third intermediate in the aqueous cleavage of the Si-O bond of SiF3-OB(OH)2 (a cluster model of borosilicate glass) by H3PO4, 3 further explicit waters, etchant at 1 mol/L, associative path; at this point: adduct by B3LYP-D4/C-PCM → distance between the central Si and the leaving O 1.917 Å